Calculated properties

Crystal; Space group; System; Method; Cell volume per atom [Å³ per atom]
trigonal Si2GeSn; P3m1, no. 156; -2% isotropic strain within the (10-10) plane; GFN1-xTB (tight binding); 24
trigonal In2NSb; P3m1, no. 156; -; HSE06 hybrid DFT; 23
hexagonal HfCuGa; P-6m2, no. 187; -; r2SCAN+SOC; 16
tetragonal MgLaGe2; P4/mmm, no. 123; -; SCAN; 23